[r2SCAN] YbPtIn2 [Cmcm]: 44 component of the elastic stiffness tensor in Voigt notation = 37.4 GPa, 55 component of the elastic stiffness tensor in Voigt notation = 62.4 GPa, 66 component of the elastic stiffness tensor in Voigt notation = 29.7 GPa